r2SCAN meta-GGA gives VW2 (space group I4/mmm) a ratio of absorption cross-section to particle volume for a small sphere suspended in water at wavelengths of 400 to 700 nm of 11 μm²/μm³ and a ratio of absorption cross-section to particle volume for a small sphere suspended in water at wavelengths of 700 to 1350 nm of 4.3 μm²/μm³.